HSE06 run on monoclinic Bi7Cs3Se12 (space group Cm) finished: calculated minimum direct band gap = 1.14 eV, calculated Eg (with SOC) = 0.53 eV, calculated direct band gap with SOC = 0.53 eV